According to DFT-PBEsol, the (110) surface of tetragonal WSi2 in I4/mmm (6.8 Å film) has a mean nearest-neighbour distance of 2.531 Å, a height difference between the highest and lowest nuclei in the film of 4.622 Å and a shortest interatomic distance of 2.499 Å.
At the DFT-PBEsol level, a (110)-oriented slab of CuAl2 (roughly 12 Å in thickness, outermost Al sites occupied by Pt) shows a mean nearest-neighbour distance of 2.438 Å, a distance between the outermost atomic planes of 10.65 Å and a distance from a substituent to the closest unsubstituted atom of the slab of 2.465 Å.
At the DFT-PBE level, the (110) facet of cubic elpasolite CrKRb2F6 (d_slab = 6.3 Å) shows a mean nearest-neighbour distance of 2.168 Å, a height difference between the highest and lowest nuclei in the film of 5.093 Å and a shortest interatomic distance of 1.896 Å.
At the DFT-PBEsol level, a (111) film of AuIn2 (about 11 Å thick, with Al for the outermost In) shows a mean nearest-neighbour distance of 2.777 Å, a distance between the outermost atomic planes of 8.589 Å and a distance from a substituent to the closest unsubstituted atom of the slab of 2.710 Å.
At the DFT-PBEsol level, the (010) facet of orthorhombic GaIn2P2As in Imm2 (d_slab = 12.3 Å) shows a mean nearest-neighbour distance of 2.437 Å, a height difference between the highest and lowest nuclei in the film of 10.51 Å and a shortest interatomic distance of 2.358 Å.
At the DFT-PBEsol level, the (110) surface of Zn2SO in P4/mmm (4.7 Å film) shows a mean nearest-neighbour distance of 2.140 Å, a height difference between the highest and lowest nuclei in the film of 3.145 Å and a shortest interatomic distance of 1.946 Å.
According to DFT (LDA), the (11-20) facet of rhombohedral ordered Mg0.5Zn0.5O in R-3m (d_slab = 4.5 Å) has a mean nearest-neighbour distance of 1.992 Å, a height difference between the highest and lowest nuclei in the film of 2.888 Å and a shortest interatomic distance of 1.977 Å.
At the DFT-PBE level, an ultrathin sheet of Cr3VO4Br4 shows a mean nearest-neighbour distance of 2.150 Å, a distance between the outermost atomic planes of 5.417 Å, an a of 6.684 Å, a cell length b of 7.718 Å, an average distance d_avg from V to the 4 nearest atoms of 2.045 Å and an average distance d_avg from Cr to the 4 nearest atoms of 2.029 Å.